crystal, case, functional, remark, result
Cl_Si at the Σ3 (112)[1-10] STGB in fluorite-structured CoSi2, "Si substitutional site, 1.0 Å off the boundary plane, 1 solute/1.04 nm²", r²SCAN, not checked against measurements, E_seg vs. substitutional solute in bulk CoSi2 (E_seg < 0: segregation favored) -0.59 eV
Cu substituting for Co at the coincidence interface of Si-terminated CoSi2(111) with β-Si3N4(0001), "one solute atom per 0.49 nm², with Si3N4 strained -1.2% and -1.2% to fit a 4:1 surface-cell match at 0° rotation", RPBE, "not checked against measurements; an idealized interface, with no sites tried inside the Si3N4", "lowest segregation energy, referenced to a substitutional site in bulk CoSi2 (negative values favour segregation) -0.46 eV"
Al substituting for Co at the coincidence interface of Si-terminated CoSi2(111) with Ta-terminated WC-type TaN(0001), "solute in place of Co, 1.5 Å away from the interface plane, areal density one solute per 0.86 nm², 7:12 cell matching, rotation angle 10.9°, TaN in-plane strains of -2.2% and -2.2%", r²SCAN, "not checked against measurements; an idealized interface, with no sites tried inside the TaN", E_seg vs. substitutional solute in bulk CoSi2 (E_seg < 0: segregation favored) -1.02 eV